r2SCAN gives Y2Ni2Al (space group Immm) a lowest Γ-point phonon frequency excluding acoustic modes (imaginary reported as negative) of 122.3 cm⁻¹.

r2SCAN+D3(BJ) predicts that BaCu2S2 (space group I41/amd, No. 141) has a lowest Γ-point phonon frequency excluding acoustic modes (imaginary reported as negative) of 29.07 cm⁻¹, a one-third of the trace of the high-frequency dielectric tensor of 5.477 and a direction-averaged n(0) of 2.340.